| compound | symmetry | system | functional | remark | result |
|---|---|---|---|---|---|
| CaF2 | Fm-3m | interstitial Pt | r²SCAN | this charge state isn't settled | platinum Bader net charge at a total defect charge of +2 1.14 e |
| ordered Mg0.5Zn0.5Se | No. 115 | Pt_i, ordered alloy | r2SCAN+rVV10 | - | platinum Bader net charge at a total defect charge of +2 -0.14 e; platinum Bader net charge at a total defect charge of +1 -0.31 e; platinum Bader net charge at a total defect charge of 0 -0.64 e |
| tetragonal BaTiO3 | P4mm | Pt on Ba's site | r²SCAN | the perfect host is probably unstable at 0 K | platinum Bader net charge at a total defect charge of +6 1.76 e; platinum Bader net charge at a total defect charge of +5 1.65 e; platinum Bader net charge at a total defect charge of +1 1.13 e; platinum Bader net charge at a total defect charge of 0 0.80 e |
| cubic TiSrO3 | No. 221 | Pt_Sr | r²SCAN | this charge state isn't settled | platinum Bader net charge at a total defect charge of +6 1.84 e; platinum Bader net charge at a total defect charge of +5 1.66 e; platinum Bader net charge at a total defect charge of +1 1.20 e; platinum Bader net charge at a total defect charge of 0 0.78 e |